At the DFT-HSE06 level, SrCeBr6 [C2/c] shows a calculated monolayer bandgap E_g of 2.84 eV.

At the DFT-HSE06 level, orthorhombic TaO₂I [No. 63] shows a calculated monolayer bandgap E_g of 1.55 eV.